Simulation summary

LaRuZn4 (Pmma); r²SCAN; colour CIELAB (L*) 75; colour CIELAB (a*) 3; colour CIELAB (b*) 1; colour CIELAB (C*) 3
BaScPt2Al (I-4m2); r²SCAN; colour CIELAB (L*) 75; colour CIELAB (a*) 5; colour CIELAB (b*) 15; colour CIELAB (C*) 16
LaAu4Sb (F-43m); r²SCAN; colour CIELAB (L*) 81; colour CIELAB (a*) -3; colour CIELAB (b*) -2; colour CIELAB (C*) 4
GaLa2Sb4 (P-4m2); r2SCAN+rVV10; colour CIELAB (L*) 74; colour CIELAB (a*) -3; colour CIELAB (b*) -2; colour CIELAB (C*) 3
Pd3Sb2Sr2 (C2/m); r²SCAN; colour CIELAB (L*) 71; colour CIELAB (a*) 0.00; colour CIELAB (b*) 3; colour CIELAB (C*) 3
Ag2PdY3 (P4/mmm); r²SCAN; colour CIELAB (L*) 71; colour CIELAB (a*) 4; colour CIELAB (b*) 12; colour CIELAB (C*) 13
N2OSc3 (Immm); r²SCAN; colour CIELAB (L*) 48; colour CIELAB (a*) 62; colour CIELAB (b*) 25; colour CIELAB (C*) 67
Ag2Au2Ga (Cmcm); r²SCAN; colour CIELAB (L*) 89; colour CIELAB (a*) 1; colour CIELAB (b*) 8; colour CIELAB (C*) 8
Nb12SnZn3 (Pmmm); r²SCAN; colour CIELAB (L*) 82; colour CIELAB (a*) 3; colour CIELAB (b*) 3; colour CIELAB (C*) 4
Ca3NbPd12 (P4/mmm); r²SCAN; colour CIELAB (L*) 78; colour CIELAB (a*) 4; colour CIELAB (b*) 5; colour CIELAB (C*) 6
RuTa15 (Pm-3m); r²SCAN; colour CIELAB (L*) 75; colour CIELAB (a*) 0.00; colour CIELAB (b*) 0.00; colour CIELAB (C*) 0.00
AsTe4Ti (C2/m); r2SCAN+rVV10; colour CIELAB (L*) 74; colour CIELAB (a*) 2; colour CIELAB (b*) -7; colour CIELAB (C*) 7